amorphous oxide of In and Zn in the atomic ratio 1:3, Zn atom (bonded to 4 O at 1.92 to 2.04 Å) (the lower in coupling of 2 such), defect-free, quenched sample 7 | HSE06 on r2SCAN geometries (remark: such values missed their lab check; a learned potential made the glass) | nuclear quadrupole coupling constant C_Q of ⁶⁷Zn: -19.0 MHz
amorphous Ga-Zn oxide (Ga:Zn = 2:1), Zn atom (bonded to 4 O at 1.98 to 2.13 Å), defect-free, quenched sample 4 | HSE06 on r2SCAN geometries (remark: such values missed their lab check; a learned potential made the glass) | nuclear quadrupole coupling constant C_Q of ⁶⁷Zn: -22.3 MHz
underdense amorphous InGaZnO4 of density 5.24 g/cm³, Zn atom (bonded to 5 O; to 4 O without the defect; 2.56 Å from the defect) at interstitial H (charge -1; as a hydroxyl; nearest metals Zn at 2.5 Å, Zn at 2.6 Å, In at 2.8 Å, Ga at 2.9 Å and Zn at 3.1 Å) | LAK on r2SCAN geometries (remark: such values missed their lab check; a learned potential made the glass; the structure isn't a minimum in HSE06; metals trap two of the electrons, and in HSE06 such forms are almost never as stable as charge +1) | nuclear quadrupole coupling constant C_Q of ⁶⁷Zn: 18.4 MHz
amorphous In-Ga-Zn oxide (In:Ga:Zn = 4:1:1), Zn atom (bonded to 4 O; 2.67 Å from the defect) at interstitial H (charge -1; as a hydroxyl; nearest metals In at 2.4 Å, Ga at 2.5 Å, In at 2.5 Å, In at 2.6 Å and Zn at 2.7 Å) | LAK on r2SCAN geometries (remark: such values missed their lab check; a learned potential made the glass; it may ionize in a larger cell; metals trap two of the electrons, and in HSE06 such forms are almost never as stable as charge +1; includes a lasting rearrangement of the glass) | nuclear quadrupole coupling constant C_Q of ⁶⁷Zn: 37.9 MHz
amorphous oxide of In and Zn in the atomic ratio 1:5, Zn atom (bonded to 4 O; 3.37 Å from the defect) at interstitial H (charge -1; as a hydroxyl; nearest metals Zn at 2.4 Å, Zn at 2.4 Å, Zn at 2.4 Å, Zn at 2.6 Å and Zn at 2.7 Å) | LAK on r2SCAN geometries (remark: such values missed their lab check; a learned potential made the glass; metals trap two of the electrons, and in HSE06 such forms are almost never as stable as charge +1; includes a lasting rearrangement of the glass) | nuclear quadrupole coupling constant C_Q of ⁶⁷Zn: 22.1 MHz
amorphous In-Ga-Zn oxide (In:Ga:Zn = 1:3:6), Zn atom (bonded to 4 O at 1.90 to 2.04 Å), defect-free, quenched sample 5 | HSE06 on r2SCAN geometries (remark: such values missed their lab check; a learned potential made the glass) | nuclear quadrupole coupling constant C_Q of ⁶⁷Zn: -19.9 MHz
amorphous oxide of In and Zn in the atomic ratio 1:1, Zn atom (bonded to 4 O; 3.44 Å from the defect) at interstitial H (charge -1; as a hydroxyl; nearest metals Zn at 2.5 Å, Zn at 2.6 Å, Zn at 2.7 Å, In at 2.9 Å and Zn at 3.2 Å) | LAK on r2SCAN geometries (remark: such values missed their lab check; a learned potential made the glass; it may ionize in a larger cell; metals trap two of the electrons, and in HSE06 such forms are almost never as stable as charge +1) | nuclear quadrupole coupling constant C_Q of ⁶⁷Zn: 14.3 MHz
amorphous oxide of Ga and Zn in the atomic ratio 1:1, Zn atom (bonded to 4 O; 2.46 Å from the defect) at interstitial H (charge +1; as a hydroxyl; nearest metals Zn at 2.5 Å, Ga at 2.5 Å, Ga at 2.5 Å, Ga at 2.6 Å and Zn at 2.8 Å) | HSE06 on r2SCAN geometries (remark: such values missed their lab check; a learned potential made the glass; includes a lasting rearrangement of the glass) | nuclear quadrupole coupling constant C_Q of ⁶⁷Zn: 20.4 MHz
amorphous oxide of Ga and Zn in the atomic ratio 1:5, Zn atom (bonded to 4 O at 1.96 to 2.12 Å) (the higher in coupling of 2 such), defect-free, quenched sample 4 | HSE06 on r2SCAN geometries (remark: such values missed their lab check; a learned potential made the glass) | nuclear quadrupole coupling constant C_Q of ⁶⁷Zn: 38.6 MHz
amorphous In-Ga-Zn oxide (In:Ga:Zn = 2:1:3), Zn atom (bonded to 4 O at 1.95 to 2.13 Å), defect-free, quenched sample 5 | DFT (r2SCAN) (remark: such values missed their lab check; a learned potential made the glass) | nuclear quadrupole coupling constant C_Q of ⁶⁷Zn: 21.8 MHz | η (EFG): 0.82
amorphous oxide of In and Zn in the atomic ratio 1:2, Zn atom (bonded to 4 O; 2.77 Å from the defect) at interstitial H (charge -1; as a hydroxyl; nearest metals Zn at 2.5 Å, Zn at 2.6 Å, Zn at 2.6 Å, In at 2.7 Å and In at 2.7 Å) | DFT (r2SCAN) (remark: such values missed their lab check; a learned potential made the glass; it may ionize in a larger cell; metals trap two of the electrons, and in HSE06 such forms are almost never as stable as charge +1; includes a lasting rearrangement of the glass) | nuclear quadrupole coupling constant C_Q of ⁶⁷Zn: 16.4 MHz | η (EFG): 0.75
amorphous oxide of Ga and Zn in the atomic ratio 1:2, Zn atom (bonded to 4 O; 3.40 Å from the defect) at an O vacancy holding one H (charge +1; as H on metal; the missing O was bonded to 1 Ga and 2 Zn; nearest metals Ga at 1.7 Å, Zn at 1.9 Å, Zn at 3.3 Å, Zn at 3.3 Å and Ga at 3.3 Å) | HSE06 on r2SCAN geometries (remark: such values missed their lab check; a learned potential made the glass) | nuclear quadrupole coupling constant C_Q of ⁶⁷Zn: 13.3 MHz